Formula & System & Method & Remark & Result \\
\hline
Si on Hf's site near the interface of monoclinic HfO2(001) on amorphous SiO2 & 3.9 Å into the monoclinic HfO2 from interface 1, at a site bonded to 7 O & HSE06 & one site in one model; this method missed its lab check & U_eff (q = -1) -0.13 eV \\
H_i near the interfaces of ZrO$_{2}$ with a SiO$_{2}$ interlayer on Si(001) & in amorphous ZrO$_{2}$, 1.4 Å away from interface 3, the second interface between SiO$_{2}$ and ZrO$_{2}$, in charge state +1 bonded to 1 O, in charge state -1 to 2 Zr & HISS & one site in one model; the H stays a proton, with its electrons on the stack's own atoms; not converged with the cell's size; the same calculation in HSE06 missed its lab check & U_eff (q = 0) -1.68 eV \\
Zn_Hf defect near the interface between amorphous HfO$_{2}$ and the amorphous InGa$_{3}$Zn$_{2}$O$_{8}$ beneath it & 0.1 Å from interface 1 in a-InGa$_{3}$Zn$_{2}$O$_{8}$, coordinated by 6 O & HISS & one site in one model; includes a wider rearrangement of the stack; not converged with the cell's size; its depth differs with its charge; the same calculation in HSE06 missed its lab check & U_eff (q = -1) -0.13 eV \\
an O vacancy near the interface of amorphous Al2O3 on β-Ga2O3(-201) & 6.0 Å into the β-Ga2O3 from interface 1, at a site bonded to 4 Ga & HISS & one site in one model; the same calculation in HSE06 missed its lab check & U_eff (q = +1) -0.73 eV \\
C on Si's site near the interface of nitrided SiO2 on 4H-SiC(11-20) & 0.9 Å into the 4H-SiC from interface 1, at a site bonded to 1 C + 2 N + 1 O & TASK & one site in one model; the same calculation in HSE06 missed its lab check & U_eff (q = 0) 3.13 eV; U_eff (q = -1) 0.26 eV \\
Ga replacing Si near the interface of Si$_{3}$N$_{4}$ on the polar Al$_{0.25}$Ga$_{0.75}$N surfaces & 1.9 Å into the a-Si$_{3}$N$_{4}$ layer from interface 1 with the (0001) metal face of Al$_{0.25}$Ga$_{0.75}$N, bonded to 4 N & HSE06 & one site in one model; includes a wider rearrangement of the stack; involves a charge at which the stack's own anions bond to each other; the defect moves or rebonds away from this site; this method missed its lab check & U_eff (q = 0) -1.07 eV \\
Al vacancy near the SiO$_{2}$/polar-Al$_{0.25}$Ga$_{0.75}$N interfaces & 3.9 Å deep in Al$_{0.25}$Ga$_{0.75}$N from interface 2, the N-polar (000-1) face of Al$_{0.25}$Ga$_{0.75}$N in contact with SiO$_{2}$, 4-fold N coordinated & TASK & one site in one model; a broken-symmetry spin state; the same calculation in HSE06 missed its lab check & U_eff (q = 0) 1.07 eV \\
interstitial O$_{2}$ molecule in 2:1:2 amorphous In-Ga-Zn oxide (ratio In:Ga:Zn) & void-adjacent site where it sits as triplet O$_{2}$ in charge state 0, neither O bonded to a metal & HSE06 & a learned potential made the glass; not checked against measurements, and a related check on crystals missed; one site in one model; includes a lasting rearrangement of the glass & defect correlation energy U_eff -0.64 eV \\
a Ge vacancy near the interface of Al2O3 on Ge(001) & 3.3 Å into the Ge from interface 1, the upper (001) face of Ge against Al2O3, at a site bonded to 4 Ge & TASK & one site in one model; includes a wider rearrangement of the stack; the defect moves or rebonds away from this site; its rebonding leaves an atom further out short of a bond; not converged with the cell's size; a charge may be bound only by the small cell; the same calculation in HSE06 missed its lab check & U_eff (q = 0) 0.82 eV; U_eff (q = -1) -0.13 eV \\
interstitial Ag near the interface of amorphous HfO2 on amorphous InGaZn4O7 & 3.7 Å into the amorphous InGaZn4O7 from interface 2, bonded to 4 O at charge +5, bonded to 3 O + 3 Zn at charge +1 & r2SCAN & one site in one model; includes a wider rearrangement of the stack; involves a charge at which the stack's own anions bond to each other; the defect moves or rebonds away from this site; its depth differs with its charge & U_eff (q = +3) 0.03 eV; U_eff (q = +2) -0.17 eV \\
N on O's site in amorphous Ga-Zn oxide (Ga:Zn = 1:2) & at an O site originally bonded to Ga at 1.85 Å, Zn at 2.01 Å, Zn at 2.01 Å, Zn at 2.10 Å & HSE06 & a learned potential made the glass; not checked against measurements, and a related check on crystals missed; a single hole may be bound too weakly; one site in one model; may include the glass's own relaxation & defect correlation energy U_eff -0.29 eV \\
interstitial O near the interface of amorphous SiO2 on amorphous InGaZnO4 (model 2) & 4.0 Å into the amorphous InGaZnO4 from interface 2, bonded to 2 In + 1 Zn at charge +2, bonded to 2 In + 1 Zn at charge -2 & HISS & one site in one model; the defect moves or rebonds away from this site; not converged with the cell's size; its depth differs with its charge; the same calculation in HSE06 missed its lab check & U_eff (q = 0) 1.04 eV; U_eff (q = -1) -0.66 eV \\
Si vacancy near the SiO$_{2}$/Si$_{0.5}$Ge$_{0.5}$(001) interface (Si$_{0.5}$Ge$_{0.5}$ strained to Si) & at a depth of 7.9 Å in the Si$_{0.5}$Ge$_{0.5}$ from interface 1, with 2 Ge + 2 Si as nearest neighbors & HSE06 & one site in one model; the defect moves or rebonds away from this site; this method missed its lab check & U_eff (q = -2) 0.53 eV \\
interstitial H near the SiO$_{2}$/Si$_{0.75}$Ge$_{0.25}$(001) interface, with Si$_{0.75}$Ge$_{0.25}$ strained to match Si & 1.0 Å deep in the amorphous SiO$_{2}$ measured from interface #2, number of bonds: 1 to O for charge +1 e, 1 to Si for charge -1 e & r2SCAN & one site in one model; its rebonding leaves an atom further out short of a bond; the same calculation in HSE06 missed its lab check & U_eff (q = 0) 0.19 eV \\
a W vacancy near the interface of amorphous HfO2 on monolayer WSe2 & 3.2 Å into the monolayer WSe2 from interface 1, at a site bonded to 6 Se & TASK & one site in one model; the carrier is trapped on other atoms nearby; the defect moves or rebonds away from this site; the same calculation in HSE06 missed its lab check & U_eff (q = +1) 0.52 eV; U_eff (q = 0) -1.05 eV; U_eff (q = -1) 1.05 eV \\
As vacancy close to the interface between Al$_{2}$O$_{3}$ and the As-terminated GaAs(001) surface & at 0.7 Å into GaAs off interface 1, the As-terminated GaAs (001) upper face bordering Al$_{2}$O$_{3}$, with bonds to 2 Al and 2 Ga & TASK & one site in one model; includes a wider rearrangement of the stack; the defect moves or rebonds away from this site; the carrier is trapped on other atoms nearby; the same calculation in HSE06 missed its lab check & U_eff (q = -1) 1.38 eV \\